Computed values

Ga4PtSr2Zn3 (space group P-4m2, #115) was studied in LDA, where its near-Fermi-level density of states (DOS, window half-width ≈ 0.4 eV) equals 0.449 states/eV per atom.
Within PBEsol, Pb on the In site (6-fold site) in In4MgS8Sn (space group R3m, #160) (1 of 8 replaced) is found to have a near-Fermi-level density of states (DOS, window half-width ≈ 0.4 eV) of 0.172 states/eV per atom.
Ba8Pt3Rh (space group R-3m, #166) was studied in r2SCAN, where its near-Fermi-level density of states (DOS, window half-width ≈ 0.4 eV) equals 0.589 states/eV per atom.
A neutral Nb-on-Fe antisite (site 1 of 4) in Y3NbFe8 (space group Cm) (36-atom cell) was studied in r2SCAN+rVV10, where its near-Fermi-level density of states (DOS, window half-width ≈ 0.4 eV) equals 0.642 states/eV per atom, its spin polarisation near the Fermi level equals -21.88 %, its total magnetic moment per cell equals 40.65 Bohr magnetons and its largest atomic spin magnetic moment equals 2.590 Bohr magnetons.
Cd on the As site in AsS2Sb2 (space group C2/m, #12) (1 of 6 replaced) was studied in rVV10, where its near-Fermi-level density of states (DOS, window half-width ≈ 0.4 eV) equals 0.158 states/eV per atom.
As on the Te site (site 8 of 8) in MoTe8TiW2 (space group P3m1, #156) (1 of 24 replaced) was studied in r2SCAN+rVV10, where its near-Fermi-level density of states (DOS, window half-width ≈ 0.4 eV) equals 0.316 states/eV per atom.
S on the N site (site 1 of 3) in Hf5N5Sc (space group P-1, #2) (1 of 15 replaced) was studied in PBEsol, where its near-Fermi-level density of states (DOS, window half-width ≈ 0.4 eV) equals 0.331 states/eV per atom.
Within HSE06, Ag on the Pd site (8-fold site) in Ga4Pd3Y (space group P4/mmm, #123) (x_Ag = 8.33%) is found to have a near-Fermi-level density of states (DOS, window half-width ≈ 0.4 eV) of 0.392 states/eV per atom.
Within HSE06, Si on the C site in hafnium lead carbide MAX phase (1 of 8 replaced) is found to have a near-Fermi-level density of states (DOS, window half-width ≈ 0.4 eV) of 0.336 states/eV per atom.
Cu on the Zn site in AgGaZn2 (space group P4/mmm, #123) (1 of 16 replaced) was studied in PBEsol (remark: doubtful: the k-mesh, or the interpolation on it, may be too coarse), where its near-Fermi-level density of states (DOS, window half-width ≈ 0.4 eV) equals 0.251 states/eV per atom.
Within HSE06, NP7Sn4 (space group R3, #146) is found to have a near-Fermi-level density of states (DOS, window half-width ≈ 0.4 eV) of 0.157 states/eV per atom.
Within HSE06, Cu on the Au site (11-fold site) in Au2Sn2Zn3 (space group P63/mmc, #194) (1 of 12 replaced) is found to have a near-Fermi-level density of states (DOS, window half-width ≈ 0.4 eV) of 0.293 states/eV per atom.
Zr on the Sc site (14-fold site) in NiPt2Sc4Zn (space group R-3m, #166) (1 of 16 replaced) was studied in r2SCAN+SOC, where its near-Fermi-level density of states (DOS, window half-width ≈ 0.4 eV) equals 0.629 states/eV per atom.
Ir4Ni3PtRh6 (space group P1, #1) was studied in LDA, where its near-Fermi-level density of states (DOS, window half-width ≈ 0.4 eV) equals 1.402 states/eV per atom.
CMo2Si2Y (space group P4/mmm, #123) was studied in r2SCAN+SOC, where its near-Fermi-level density of states (DOS, window half-width ≈ 0.4 eV) equals 0.492 states/eV per atom.
Within r2SCAN+SOC, Ti on the Nb site in CuAu-type IrNb (1 of 16 replaced) is found to have a near-Fermi-level density of states (DOS, window half-width ≈ 0.4 eV) of 0.826 states/eV per atom.
Within PBEsol, Au on the Hf site in rock-salt hafnium carbide (1 of 16 replaced) is found to have a near-Fermi-level density of states (DOS, window half-width ≈ 0.4 eV) of 0.187 states/eV per atom.
Within optB88-vdW, Pd on the Cu site in cupric oxide (space group P42/mmc, #131) (x_Pd = 12.5%) is found to have a near-Fermi-level density of states (DOS, window half-width ≈ 0.4 eV) of 0.541 states/eV per atom.
Within r2SCAN, Sn on the Si site (5-fold site) in Au4Si3Sr2Zn (space group C222, #21) (1 of 9 replaced) is found to have a near-Fermi-level density of states (DOS, window half-width ≈ 0.4 eV) of 0.364 states/eV per atom.
Within PBEsol, a neutral Pd antisite on the Pt site in Pd2PtSc5 (space group Fmmm, #69) (32-atom supercell) (remark: doubtful: it relaxed to a cell whose proportions differ from the given one's by over 8%) is found to have a near-Fermi-level density of states (DOS, window half-width ≈ 0.4 eV) of 1.160 states/eV per atom.
Within MVS, a neutral Pt-site vacancy (site 2 of 2) in Al2CuMnPt2Ti2 (space group P-4m2, #115) (32-atom supercell) is found to have a near-Fermi-level density of states (DOS, window half-width ≈ 0.4 eV) of 0.464 states/eV per atom.
NiPt14V (space group P4/mmm, #123) was studied in PBEsol, where its near-Fermi-level density of states (DOS, window half-width ≈ 0.4 eV) equals 1.296 states/eV per atom, its spin polarisation near the Fermi level equals -5.55 % and its largest atomic spin magnetic moment equals 0.588 Bohr magnetons.
Within HISS, Ir substituting for Rh in Sc3Rh2In3 (space group P-62m) (1 in 6) is found to have a near-Fermi-level density of states (DOS, window half-width ≈ 0.4 eV) of 0.432 states/eV per atom.
Within HSE12s, Pd on the Cu site in Cu2GaPt5 (space group Pbam, #55) (1 of 8 replaced) is found to have a near-Fermi-level density of states (DOS, window half-width ≈ 0.4 eV) of 0.405 states/eV per atom.
A neutral Cr antisite on the Pd site (site 3 of 4) in Cr2Pd9Sc (space group P4/mmm, #123) (48-atom supercell) was studied in TASK (remark: not the ground state), where its near-Fermi-level density of states (DOS, window half-width ≈ 0.4 eV) equals 0.907 states/eV per atom, its spin polarisation near the Fermi level equals 42.27 %, its total magnetic moment per cell equals 33.91 Bohr magnetons and its largest atomic spin magnetic moment equals 3.866 Bohr magnetons.
Nb on the W site (next to 8 W) in TaW3 (space group P4/mmm, #123) (1 of 24 replaced) was studied in HSEsol, where its near-Fermi-level density of states (DOS, window half-width ≈ 0.4 eV) equals 0.346 states/eV per atom.
Ag3Au (space group Pmmn, #59) was studied in SG4, where its near-Fermi-level density of states (DOS, window half-width ≈ 0.4 eV) equals 0.282 states/eV per atom.
A neutral Co antisite on the Al site (next to 3 Al, 12 Co and 1 Ti) in Al2Co8TiW (space group P3m1, #156) (36-atom supercell) was studied in r2SCAN, where its near-Fermi-level density of states (DOS, window half-width ≈ 0.4 eV) equals 0.953 states/eV per atom, its spin polarisation near the Fermi level equals -40.15 %, its total magnetic moment per cell equals 41.01 Bohr magnetons and its largest atomic spin magnetic moment equals 1.923 Bohr magnetons.
Hf2Se7Te (space group Pm, #6) was studied in HSE06, where its near-Fermi-level density of states (DOS, window half-width ≈ 0.4 eV) equals 0.084 states/eV per atom and its energy of mixing ΔE_mix (reference states: HfTe4 and HfSe4, both in space group P4/mcc) equals 3.758 meV per atom.
Within vdW-DF3-opt1, Sr on the Ca site in Ca2Pd3Zn (space group R-3m, #166) (1 of 8 replaced) is found to have a near-Fermi-level density of states (DOS, window half-width ≈ 0.4 eV) of 0.343 states/eV per atom.
A neutral Co vacancy in FeCo2S4 (space group I41/amd) (28-atom cell) was studied in r2SCAN, where its near-Fermi-level density of states (DOS, window half-width ≈ 0.4 eV) equals 0.664 states/eV per atom.
DyGa4Ti2 (space group I4/mmm, #139) was studied in r2SCAN, where its near-Fermi-level density of states (DOS, window half-width ≈ 0.4 eV) equals 0.794 states/eV per atom, its spin polarisation near the Fermi level equals -38.13 % and its largest atomic spin magnetic moment equals 4.907 Bohr magnetons.